First-principles data

- AlScCO in P6₃mc: r2SCANh calculated band gap 2.1 eV
- UO2(SeO3) in P21/m: hybrid DFT (HSE06) calculated band gap 4.1 eV